First-principles data

formula	space group	system	method	remark	largest local magnetic moment (spin contribution) [Bohr magnetons]	energy difference ΔE with respect to the unstrained lattice [meV per atom]	avg. in-plane stress (+ = tension) [GPa]
tetragonal MnMgRb2F6	P4/mmm	+1.5% biaxial strain in the (001) plane, other dimensions held	HSE06	not the ground state	4.656	2.566	2.251